Calculated properties

Compound	Space group	Functional	avg. distance from In to its 3 NNs [Å]
Ba₄Ga₃In₃Si₂	Imm2, orthorhombic	r²SCAN	2.656